DFT results

We ran HSE06 on r2SCAN geometries on a Ga atom (bonded to 4 O; 3.98 Å from the defect) at an O vacancy (charge +2; the missing O was bonded to 3 Ga; nearest metals Ga at 2.2 Å, Ga at 2.6 Å, Ga at 2.9 Å, Ga at 3.1 Å and Ga at 3.1 Å) in indium gallium oxide (amorphous, 1 In per 5 Ga) (remark: such values missed their lab check; a learned potential made the glass) and found that its quadrupole coupling C_Q of ⁷¹Ga is -18.1 MHz. When a Ga atom (neighbours O at 1.90, 1.91, 1.98 and 1.98 Å; H at 1.59 Å; nearest metal Ga at 2.89 Å; 1.59 Å from the defect) at interstitial H (charge -1; as H on metal; nearest metals Ga at 1.6 Å, Ga at 2.5 Å, Zn at 2.6 Å, Ga at 2.9 Å and Ga at 3.1 Å) in gallium zinc oxide (amorphous, 2 Ga per 1 Zn) is calculated with r2SCAN (remark: such values missed their lab check; a learned potential made the glass; usually not the lowest form at this charge), the quadrupole coupling C_Q of ⁷¹Ga is -21.8 MHz and the field-gradient asymmetry η is 0.61. When a Ga atom (bonded to 4 O; to 5 O without the defect; 3.90 Å from the defect) at an O vacancy holding one H (charge +1; as H on metal; the missing O was bonded to 1 In, 1 Ga and 2 Zn; nearest metals Zn at 1.9 Å, Zn at 2.0 Å, Ga at 2.1 Å, In at 2.4 Å and In at 3.3 Å) in amorphous In-Ga-Zn oxide (In:Ga:Zn = 2:3:1) is calculated with r2SCAN (remark: such values missed their lab check; a learned potential made the glass), the quadrupole coupling C_Q of ⁷¹Ga is -5.5 MHz and the field-gradient asymmetry η is 0.69. We ran LAK on r2SCAN geometries on a Ga atom (bonded to 5 O; 3.88 Å from the defect) at an O vacancy (charge +2; the missing O was bonded to 3 Ga; nearest metals Ga at 1.8 Å, Ga at 2.0 Å, Ga at 2.4 Å, Ga at 3.2 Å and Ga at 3.2 Å) in gallium zinc oxide (amorphous, 5 Ga per 1 Zn) (remark: such values missed their lab check; a learned potential made the glass) and found that its quadrupole coupling C_Q of ⁷¹Ga is -10.8 MHz.